DFT results

## the gas-phase reaction Zr(OEt)4 + H2O → Zr(OH)(OEt)3 + EtOH
ωB97M(2)//PBE0-D3(BJ) results
remark: not checked against measurements
enthalpy of reaction at 298 K: 12.5 kJ/mol